Simulation summary

* MgCdO2 (Cm), point defect Va_Cd, site 2a at 0.51 0 0.51: HSE06 (−/2−) double acceptor level above the valence band 1.60 eV, (−/2−) double acceptor level below the conduction band 0.82 eV
* ScNb2Al4(100) (I4/mmm), 2 Al termination above ScNb2: r2SCAN direction-averaged surface stress (tensile positive) 3.0 N/m
* HfZrO4 (Pc), (Y_Zr–Y_Zr) defect complex, an ordered alloy: r2SCAN metastable (0/−) acceptor level above the valence band 0.22 eV, metastable (−/2−) double acceptor level above the valence band 0.18 eV
* Co4Ni3(017) (Immm), Co4Ni3 termination above Co4Ni3: r2SCAN outward shift δz of outer Co atoms with respect to mid-slab -0.06 Å, outward shift δz of outer Ni atoms with respect to mid-slab -0.03 Å
* Tb3Cu3Sb4 (I-43d), (110) surface, ending in half a plane of TbCu over Sb: r2SCAN (remark: 4f levels left out) height of occupied surface states above the valence-band maximum (VBM) 0.40 eV, direction-averaged surface stress (tensile positive) 0.5 N/m
* MgTeO4(001) (P2/c), O termination above O and MgTe, from the bulk band edges: HSE06 CBM depth below vacuum 5.2 eV
* Y2(CN2)3 (R-3c), point defect Y_i, in equilibrium with the phases into which the crystal would decompose: r2SCAN with HSE06 band edges formation energy (charge -3, Fermi level at VBM) 16.39 eV
* SrSnSiO5(10-2) (C2/c), 2 O termination above SrSnSiO: r2SCAN calculated surface gap 2.34 eV
* DyCoC (P42/mmc), (001) surface, ending in half a plane of Dy over CoC: r2SCAN outward shift δz of outer Dy atoms with respect to mid-slab -0.26 Å
* beta-AlF3: r2SCAN calculated bandgap 8.9 eV; vs lab value: AlF3 (R-3c): band gap = 11.0 eV (approximate value)
* BiCuF6 (R-3), point defect Va_F^{0}, F-rich: r2SCAN defect formation energy 1.8 eV
* lonsdaleite Ge, point defect P_Ge: HSE06 (remark: further charges may be stable) (+/0) donor level above the valence band 0.39 eV, (+/0) donor level below the conduction band 0.00 eV; vs lab value: Ge (Fd-3m): defect level below the conduction band = 0.012 eV (for P, shallow donor), defect level below the conduction band = 0.0125 eV (for P, donor, optical ionization energy)